* Rb3Na2IrO6 (C2/m): DFT-r2SCAN resistivity times mean free path along worst axis 107 ×10⁻¹⁶ Ω m², spin polarisation of current 100 %
* MgCrRu₂ intermetallic (P4/mmm): DFT-r2SCAN resistivity times mean free path along worst axis 56.7 ×10⁻¹⁶ Ω m²
* MgRhIr₂ intermetallic (Imm2): DFT-r2SCAN resistivity times mean free path along worst axis 19.6 ×10⁻¹⁶ Ω m²
* titanium palladium antimonide TiPd₈Sb₂ (C2/m): DFT-r2SCAN resistivity times mean free path along worst axis 33.7 ×10⁻¹⁶ Ω m²